At the DFT-r2SCAN level, Ca3GeMg6Si3Sn (P6_3) shows a heat of formation of -0.42 eV/atom. According to Boltzmann equation in PET-OMat, on a structure that the potential relaxed and DFT didn't, Cu3MoO6 (Pa-3) (temperature: 300) has an average lattice thermal conductivity at 300 K from the Boltzmann transport equation with a machine-learned potential of 1.87 W/mK, a BTE-calculated κ_latt in the direction of easiest heat flow at 300 K (ML interatomic potential) of 1.87 W/mK, a min. principal κL (300 K, BTE, MLIP) of 1.87 W/mK, a max-to-min anisotropy ratio of the phonon thermal conductivity at 300 K from BTE calculations with a machine-learned force field of 1.00, a directionally averaged lattice thermal conductivity κL of the isotopically pure crystal at 300 K from the phonon BTE with an ML potential of 1.87 W/mK and a mean frequency-normalised phonon linewidth at 300 K from MLIP-based Boltzmann transport of 4.93 %. According to DFT-r2SCAN, O5Rb3Re (P2_1/c) has a bulk elastic modulus of 25 GPa. At the DFT-r2SCAN level, LaSe2Sr (P4/mmm) (spin-orbit: if heavy) shows a r2SCAN square-wire resistivity ρ (w = 8 nm, T = 300 K, any SOC correction included) of 41.6 μΩ·cm. According to derived from AMSET without the carriers' screening of phonons (r2SCAN's bands fitted to HSE06's, with spin-orbit coupling), and from the phonons' Boltzmann equation (r2SCAN+rVV10), Bi6TeO12 (R-3) (temperature: 300) has a maximum n-type thermoelectric figure of merit at 900 K (κL scaled from 300 K) of 0.23. At the DFT-r2SCAN level, Na12MgZn12In4Ge16 (I-43m) shows a heat of formation of 0.02 eV/atom. According to TASK, Be2FP (R-3m) has a calculated min. direct gap minus Eg (TASK mGGA) of 0.98 eV. At the DFT-r2SCAN level, AgSc2Tc (P4/mmm) shows a heat of formation of -0.30 eV/atom.